Computed values

mBJ gives ordered ScGa₀.₅Al₀.₅O₃ (Cm) (remark: doubtful) an electron effective mass of 1.26 mₑ. LDA predicts that WMoS4 (Pm) (+2.25% biaxial strain in the (001) plane, other dimensions held) has an electron effective mass of 0.54 mₑ. PBEsol gives a sheet of MoSeTe (+3.6% biaxial strain in its plane) an electron effective mass of 0.47 mₑ. PBE predicts that ordered Ge₁.₅Si₁.₅N₄ (Pm) (+1.5% uniaxial strain along [100]) has an electron effective mass of 0.37 mₑ.